Calculated properties

- trigonal Ac$_2$SiBr$_2$ [P$\bar{3}$m1]: r2SCAN+rVV10 electron DOS mass m$_{de}$ 1.1 m0, conduction band effective density of states N$_c$ at 300 K 2.7e+19 per cm³, energy separation between the two lowest conduction bands 2.30 eV, m$_h$* 1.1 m0, hole density-of-states effective mass 7.1 m0, effective density of states in the valence band at 300 K 4.8e+20 per cm³
- orthorhombic W$_3$CrB$_4$ [Imm2]: r2SCAN meta-GGA (remark: metallic, and in good metals electrons carry most of the heat) bulk/shear modulus ratio 1.49, longitudinal speed of sound 6.77 km/s, sound velocity v$_T$ (shear mode) 4.03 km/s, mean acoustic wave velocity 4.46 km/s, Debye temperature θ$_D$ 617 K, minimal lattice thermal conductivity (k$_{min}$) 1.8 W m-1 K-1